## Ni replacing Ti at the (131) twin boundary of C54-type TiSi2, 1.37 solutes/nm², a < b < c setting
r²SCAN results
minimum Ni-Si internuclear distance: 2.34 Å
minimum Ni-Ti internuclear distance: 2.93 Å
Bader charge of the Ni solute: -0.35 e
segregation-induced normal expansion of the grain boundary, relative to the undecorated boundary: 0.01 Å